{"compound": "Mn5CrO6", "space_group": "P42/mmc, No. 131", "method": "r2SCAN+U", "net spin moment [μB/atom]": 0.00}
{"compound": "BaSrYTaO6", "space_group": "Pc, No. 7", "method": "r2SCAN", "K0 [GPa]": 146}
{"compound": "SrFe6WO13", "space_group": "Fm-3, No. 202", "method": "r2SCAN+U", "maximum local magnetic moment [μB]": 3.85, "saturation magnetization [T]": 0.00, "ferromagnetic stabilization energy relative to the lowest competing magnetic order [meV per magnetic atom]": -147.5}
{"compound": "Be12Sb4O21", "space_group": "P1, No. 1", "method": "r2SCAN", "formation energy from the elements [eV atom⁻¹]": -2.44}